First-principles data

Formula & Space group & Case & Method & Calculated bandgap energy [eV] \\
\hline
RbNaAg2Se2 & P-3m1 & on the lattice of KNaAg2Se2 & MS-PBEl & 0.24 \\
Y3AlN & Pm-3m, cubic & - & HISS & 0.00 \\
RhPtCu4 & P4/mmm, tetragonal & - & PBEsol & 0.00 \\
Ti2BP & P63/mmc, hexagonal & - & LDA & 0.00 \\